With r2SCAN with independent particles and HSE06's gap, at 450 nm, we obtain for Ti2MgBi2PbO9 in P3c1, trigonal (gap: HSE06, wavelength: 450, thickness: 500) a refractive index at 450 nm, if that lies below the direct gap of 2.56 and a birefringence at 450 nm, if that lies below the direct gap of 0.149.